Calculated properties

Task: estimate the r2SCAN result for La2ZrRh4As3 (P-4m2).
Answer: reflectance at a wavelength of 450 nm 47 %, reflectance at a wavelength of 550 nm 45 %, reflectance at a wavelength of 633 nm 48 % and reflectance at a wavelength of 650 nm 48 %

Q: What does r2SCAN give for SrNi2Cu3 (P6/mmm)?
A: The reflectance at a wavelength of 450 nm is 55 %, the reflectance at a wavelength of 550 nm is 48 %, the reflectance at a wavelength of 633 nm is 55 % and the reflectance at a wavelength of 650 nm is 57 %.

Task: estimate the r2SCAN result for TbCr2Si2 (I4/mmm).
Answer: reflectance at a wavelength of 450 nm 41 %, reflectance at a wavelength of 550 nm 51 %, reflectance at a wavelength of 633 nm 54 % and reflectance at a wavelength of 650 nm 52 %

Q: What does r²SCAN+rVV10 give for BaLa3Se4 (P63/mmc)?
A: The reflectance at a wavelength of 450 nm is 10 %, the reflectance at a wavelength of 550 nm is 16 %, the reflectance at a wavelength of 633 nm is 15 % and the reflectance at a wavelength of 650 nm is 18 %.